Simulation summary

crystal & system & method & remark & result \\
\hline
bare a-InGaZnO₄ & Zn atom (bonded to 2 Cl, and to 2 O of the surface) of intact adsorbed ZnCl2, adsorbed at an areal density of 0.86/nm² & PBEsol ΔSCF on r2SCAN+rVV10 geometries & not checked against measurements; one small patch, and a learned potential made the glass & core-level Zn 2p3/2 binding-energy shift (relative to Zn bonded to 2 Cl in gaseous ZnCl2) -2.47 eV \\
hydroxylated wurtzite ZnO(0001), with 5.6 bridging OH per nm² & surface Zn atom (bonded to 4 O; 1.3 Å below the adsorbate-free surface's top heavy atom; one of 2 alike) beside reacted HF (split into F (on Zn) and H (on O)), coverage 0.92 per nm² & PBEsol ΔSCF on r2SCAN+rVV10 geometries & its lab check passed, but had no case like this; the slab has an unscreened polarization field; the slab's own field lowers the top's lines by roughly 0.2 eV against the substrate's; other products may be lower & core-level Zn 2p3/2 binding-energy shift (relative to the substrate's own line) 0.57 eV \\
clean Mo(110) surface & Zn atom (bonded to 2 C, and to 4 Mo of the surface) of intact adsorbed ZnEt2, adsorbed at an areal density of 0.89/nm² & PBEsol ΔSCF on r2SCAN+rVV10 geometries & not checked against measurements; at best metastable, as a reacted form is lower & core-level Zn 2p3/2 binding-energy shift (relative to Zn bonded to 2 C in gaseous ZnEt2, after adding the adsorbate-free surface's work function) -2.43 eV \\
hydroxylated α-Al₂O₃(0001) surface with 15.3 bridging OH groups per nm² & Zn atom (in C2H5Zn; bonded to C, and to 3 O of the surface) of the adsorbed product of the step O-H* + ZnEt2 → O-ZnEt* + C2H6, adsorbed at an areal density of 0.73/nm² & PBEsol ΔSCF on r2SCAN+rVV10 geometries & not checked against measurements; the product may have lower forms & core-level Zn 2p3/2 binding-energy shift (relative to Zn bonded to 2 C in gaseous ZnEt2) -2.81 eV \\